DFT results

tetragonal CoFe8 (space group I4/mmm, tetragonal) / r2SCAN / D(E) averaged from about 0.2 eV below to about 0.2 eV above EF 0.627 states/eV per atom / near-EF spin polarization -64.54 % / maximum local spin moment 2.767 Bohr magnetons